formula & system & theory & remark & result \\
\hline
180° DW on (100) in o-ZrO$_2$ (Pca21) & with the tetragonal pattern reversed and the polar layers in register, at -2% biaxial strain across the polar axis & HSE06 on r2SCAN+rVV10 geometries & not checked against measurements & calculated energy band gap (of a single domain, on the supercell's k-mesh) 5.50 eV; calculated energy band gap (with the walls, on the supercell's k-mesh) 5.32 eV; valence-band edge shift with respect to the single domain 0.10 eV; CBM shift with respect to the single domain -0.08 eV \\
monolayer GeS in the SnS structure & with +2% biaxial strain applied, after relaxing an initially polar structure & HSE06 on r2SCAN+rVV10 geometries & not checked against measurements & calculated energy band gap 2.53 eV \\
rutile TiO$_2$ supercell (8 formula units) with 1 Sc and 1 P substituting for Ti atoms & most stable of the configurations tested, unstressed, monoclinic Cm & DFT-LDA & not checked against measurements & calculated energy band gap 2.02 eV \\
Hf$_{0.5}$Zr$_{0.5}$O$_2$:Ca (Pca2₁, 3.12% cation-site substitution, 1.56% of O sites vacant for charge balance) & +1% biaxial strain relative to the polar phase's (111) plane, lowest-energy orientation for this phase, one Zr$_{16}$Hf$_{15}$CaO$_{63}$ SQS cell & DFT-LDA & not checked against measurements & calculated energy band gap (counting any defect levels) 3.52 eV \\
HfO$_2$:Ba (Pca2₁, 3.12% cation-site substitution, 1.56% of O sites vacant for charge balance) & (111) film, in-plane biaxial strain +2%, a single quasi-random Hf$_{31}$BaO$_{63}$ configuration & HSE06 on r2SCAN+rVV10 geometries & not checked against measurements & calculated energy band gap (counting any defect levels) 5.61 eV \\
perovskite cell of 4 SrTiO$_3$ units with co-substitution of 1 Ti by Al and 1 O by F & minimum-energy configuration among those examined, symmetry P4, at zero applied stress & DD-PBE0 on r2SCAN+rVV10 geometries & not checked against measurements & calculated energy band gap 3.35 eV \\
monolayer GeSe in the SnS structure & with +4% biaxial strain applied, after relaxing an initially polar structure & DFT (PBEsol) & not checked against measurements & calculated energy band gap 1.20 eV \\
monoclinic ZrO$_2$ (P21/c) alloyed with Al and Ta at 6.25% and 6.25% of the metal sites, respectively & +2% biaxial strain relative to the polar phase's (001) plane, lowest-energy orientation for this phase, one Zr$_{28}$Al$_2$Ta$_2$O$_{64}$ SQS cell & HSE06 on r2SCAN+rVV10 geometries & not checked against measurements & calculated energy band gap (counting any defect levels) 5.19 eV \\
polar orthorhombic (Pca21) HfO2 with Yb on 18.8% of the cation sites and compensating vacancies on 4.69% of the O sites & stress-free, one quasi-random Hf26Yb6O61 cell & r2SCAN+rVV10 & not checked against measurements; the polar phase is strongly distorted; a more distorted form of the stress-free polar phase is lower; 4f levels left out & calculated energy band gap (counting any defect levels) 4.53 eV \\
antipolar orthorhombic (Pbca) HfO2 with Mn on 9.38% of the cation sites and compensating vacancies on 4.69% of the O sites & stress-free, one quasi-random Hf29Mn3O61 cell & DFT-LDA & not checked against measurements & calculated energy band gap (counting any defect levels) 0.84 eV \\
w-Al$_{0.67}$Sc$_{0.33}$N:La with La at 2.08% of cation sites & stress-free, single Al$_{31}$Sc$_{16}$LaN$_{48}$ special quasirandom structure, lowest-barrier path found without constraints for polarization reversal in 48 formula units & HSE06 on r2SCAN+rVV10 geometries & - & calculated energy band gap (at the transition state) 4.09 eV \\
Gd,Ti-codoped m-HfO$_2$ (P21/c), 12.5% Gd and 6.25% Ti per cation site, compensating V_O on 3.12% of O sites & no applied stress, one SQS realization with cell contents Hf$_{26}$Gd$_4$Ti$_2$O$_{62}$ & r2SCAN+rVV10 & not checked against measurements; 4f levels left out & calculated energy band gap (counting any defect levels) 3.30 eV \\
Y-doped tetragonal (P42/nmc) Hf$_{0.5}$Zr$_{0.5}$O$_2$ with Y on 12.5% of cation sites and compensating vacancies on 3.12% of O sites & -2% biaxial strain relative to the polar phase's (111) plane, lowest-energy orientation for this phase, one Hf$_{14}$Zr$_{14}$Y$_4$O$_{62}$ SQS cell & HSE06 on r2SCAN+rVV10 geometries & not checked against measurements & calculated energy band gap (counting any defect levels) 5.68 eV \\
wurtzite-type AlN with calcium substituted on 8.33% and silicon on 8.33% of the cation sites & (0001) film with ε$_{xx}$ = ε$_{yy}$ = -2% in the film plane, one Al$_{40}$Ca$_4$Si$_4$N$_{48}$ SQS supercell, all dipoles reversed together via the layered hexagonal structure & HSE06 on r2SCAN+rVV10 geometries & - & calculated energy band gap (at the transition state) 4.28 eV \\
Pca2₁ Hf$_{0.5}$Zr$_{0.5}$O$_2$ with Y on 3.12% and Ta on 3.12% of the cation sites & no applied stress, one SQS realization with cell contents Hf$_{15}$Zr$_{15}$YTaO$_{64}$ & HSE06 on r2SCAN+rVV10 geometries & not checked against measurements & calculated energy band gap (counting any defect levels) 5.34 eV \\
Fe-doped tetragonal (P42/nmc) ZrO$_2$ with Fe on 6.25% of cation sites and compensating vacancies on 1.56% of O sites & no applied stress, one SQS realization with cell contents Zr$_{30}$Fe$_2$O$_{63}$ & r2SCAN meta-GGA & not checked against measurements & calculated energy band gap (counting any defect levels) 2.14 eV \\
wurtzite Al0.83Sc0.17N with Gd on 16.7% of the cation sites & stress-free, one quasi-random Al32Sc8Gd8N48 cell & HSE06 on r2SCAN+rVV10 geometries & this method missed its lab check; 4f levels left out & calculated energy band gap (counting any defect levels) 4.08 eV \\
wurtzite Al$_{0.67}$Sc$_{0.33}$N with Ca on 8.33% of the cation sites and O on 8.33% of the anion sites & stress-free, single Al$_{28}$Sc$_{16}$Ca$_4$N$_{44}$O$_4$ special quasirandom structure, lowest-barrier path found without constraints for polarization reversal in 48 formula units & HSE06 on r2SCAN+rVV10 geometries & - & calculated energy band gap (at the transition state) 3.38 eV \\
polar orthorhombic (Pca21) Hf0.5Zr0.5O2 with Al on 6.25% of the cation sites and compensating vacancies on 1.56% of the O sites & (001) film at 0% biaxial strain, one quasi-random Hf15Zr15Al2O63 cell, uniform polarization reversal through the tetragonal structure & HSE06 on r2SCAN+rVV10 geometries & the tetragonal structure is distorted & calculated energy band gap (at the transition state) 5.20 eV \\
polar orthorhombic (Pca21) ZrO2 with Gd on 3.12% of the cation sites, Ga on 3.12% of the cation sites and compensating vacancies on 1.56% of the O sites & stress-free, one quasi-random Zr30GdGaO63 cell, uniform polarization reversal through the tetragonal structure & HSE06 on r2SCAN+rVV10 geometries & 4f levels left out & calculated energy band gap (at the transition state) 5.33 eV \\
monoclinic HfO$_2$ (P21/c) alloyed with Y and Nb at 12.5% and 12.5% of the metal sites, respectively & no applied stress, one SQS realization with cell contents Hf$_{24}$Y$_4$Nb$_4$O$_{64}$ & HSE06 hybrid DFT & not checked against measurements & calculated energy band gap (counting any defect levels) 4.43 eV \\
w-AlN:B with B at 16.7% of cation sites & no applied stress, one SQS realization with cell contents Al$_{40}$B$_8$N$_{48}$ & r2SCAN+rVV10 & the same calculation in HSE06 missed its lab check & calculated energy band gap (counting any defect levels) 4.99 eV \\
tetragonal (P42/nmc) Hf$_{0.5}$Zr$_{0.5}$O$_2$ doped with Sc on 6.25% of the cation sites, with compensating vacancies on 1.56% and uncompensated vacancies on 3.12% of the O sites & no applied stress, one SQS realization with cell contents Hf$_{15}$Zr$_{15}$Sc$_2$O$_{61}$ & DFT-LDA & not checked against measurements & calculated energy band gap (counting any defect levels) 0.82 eV \\
Mg-doped tetragonal (P42/nmc) HfO$_2$ with Mg on 3.12% of cation sites and compensating vacancies on 1.56% of O sites & -3% biaxial strain relative to the polar phase's (001) plane, lowest-energy orientation for this phase, one Hf$_{31}$MgO$_{63}$ SQS cell & DFT (PBEsol) & not checked against measurements; the tetragonal cell is distorted, and is tetragonal only on average & calculated energy band gap (counting any defect levels) 4.24 eV \\